We ran HSE06@PBE on a 2D sheet of LiO$_{4}$I [#88] (thickness of 4 layers) and found that its conduction band minimum below the vacuum level is 6.0 eV.